formula	space group	case	functional	electronic density of states near the Fermi level (within about 0.4 eV) [states/eV per atom]
Sb3Te2Se2	C2/m	S substituting for Te, 25% S	r²SCAN	0.333